[r²SCAN+rVV10] Lu2CdSe4 (space group Fd-3m): density ρ = 6.80 g/cc, energy relative to competing phases = -5 meV/atom, E_coh = 4.75 eV per atom; vs measured: density = 6.76 g/cm³ (spinel, X-ray density)
[DFT-r2SCAN] HgHo₄S₂ (space group Cmcm) (remark: 4f moments left out): magnetization M = 0.00 μ_B/atom
[r²SCAN+rVV10] BeZn₄S₅ (space group I4̄m2): shear modulus = 40 GPa, modulus of elasticity in tension = 103 GPa
[r²SCAN+rVV10] CuK₂As (space group Cmcm): mean atomic volume = 27.0 Å^3/atom
[DFT-r2SCAN] HfRu₂Si (space group Fm3̄m), elements: metals: lowest antisite pair formation energy = 1.21 eV
[DFT-r2SCAN] Zr6RuSb2 (space group P-6): magnetization M = 0.00 μ_B/atom
[DFT-r2SCAN] BiGdO₃ (space group P2₁/m): mean atomic volume = 16.0 Å^3/atom
[DFT-r2SCAN] CsZr18Se20 (space group Pmm2): formation enthalpy = -1.54 eV per atom
[DFT-r2SCAN] Ta3W2Sn2 (space group I4/mmm): magnetization M = 0.00 μ_B/atom
[r²SCAN+rVV10] Eu₂La₃K (space group P3̄m1): formation enthalpy = 0.06 eV per atom
[r²SCAN+rVV10] ordered In₀.₅Al₀.₅I₂ (space group P2₁/m): shear modulus = 5 GPa, modulus of elasticity in tension = 14 GPa
[DFT-r2SCAN] TaTiN₂ (space group P6̄m2): density ρ = 10.35 g/cc, E_coh = 7.04 eV per atom, total density of states (TDOS) at EF = 0.242 per eV per atom
[DFT-r2SCAN] Zn₂Ag₂Sc₃ (001) (space group I4/mmm): WF = 4.15 eV
[DFT-r2SCAN] Sn₂Ni₃Mn (space group P3̄m1): bulk modulus = 140 GPa
[DFT-r2SCAN] Sc₂Ge₃Te (space group Cmcm): formation enthalpy = -0.72 eV per atom
[DFT-r2SCAN] Zr₅C₃S₂ (011̄2) (space group R3̄m): WF = 3.37 eV
[DFT-r2SCAN] V₂TiC₂ (space group R3̄m): mean atomic volume = 10.6 Å^3/atom
[r²SCAN+rVV10] Be3N2 (space group P63/mmc): formation enthalpy = -1.23 eV per atom; vs measured: formation enthalpy = -571.1 kJ/mol (hexagonal, 298.15 K)
[r²SCAN+rVV10] TaNbO4F2 (space group Pnma): formation enthalpy = -3.17 eV per atom
[DFT-r2SCAN] Ga₂Mg₂₁Ca₁₁Na₂O₃₆ (0001) (space group P3m1) (remark: may be polar): surface formation energy = 2.51 J/m2
[DFT-r2SCAN] NbTaBC (010) (space group Cmcm) (remark: on (010), O next to Ta, H to B and Ta): H₂O dissociation barrier starting from the gas-phase molecule at the r2SCAN level = 0.27 eV, energy barrier for H₂O dissociation from the molecularly adsorbed state (r²SCAN) = 0.90 eV, r2SCAN TS energy for H₂O dissociation relative to the gas-phase molecule and clean surface = 0.27 eV, r²SCAN co-adsorption energy of adjacent H₂O fragments = -0.48 eV
[DFT-r2SCAN] SnGeTeS (space group R3m): calculated VBM–CBM gap = 0.54 eV
[r²SCAN+U] CrRb₂O₄ (space group Fddd): density ρ = 3.37 g/cc; vs measured: CrRb2O4 (orthorhombic, Pnma): density = 3.5 g/cm³
[DFT-r2SCAN] SnPdTh (space group F4̄3m): density ρ = 9.75 g/cc, energy relative to competing phases = -116 meV/atom, E_coh = 5.39 eV per atom
[G₀W₀@r²SCAN] SnZnLiSbO₆ (space group Pnn2): calculated Eg^G₀W₀ = 4.43 eV
[DFT-r2SCAN] Ta₆KSi₆N₁₅ (space group P6̄2m) (remark: the magnetic order is undecided): magnetization M = 0.04 μ_B/atom
[DFT-r2SCAN] Nb₂CeC₃ (space group P3̄m1): mean atomic volume = 12.8 Å^3/atom
[a fit to the RPA's screening (on r²SCAN's bands)] BeWN2 (space group P63mc): inverse screening length μ = 1.51 Å⁻¹
[r²SCAN+rVV10] marshite (CuI), (100)-oriented surface, alternative slab cut (remark: may be polar): surface formation energy = 1.11 J/m2
[r²SCAN+rVV10] CaAu3Ga4 (space group P4/mmm), (101) surface: WF = 3.66 eV
[DFT-r2SCAN] Al₄Be₄CaSrN₈ (space group P4/m): shear modulus = 125 GPa, modulus of elasticity in tension = 303 GPa
[the study of a defect (r²SCAN, along one configuration coordinate)] TaLa₃SeS₆ (space group P6₃), Ca_La: width of the acceptor-related luminescence band at room temperature = 0.38 eV, defect Huang-Rhys factor S = 21.4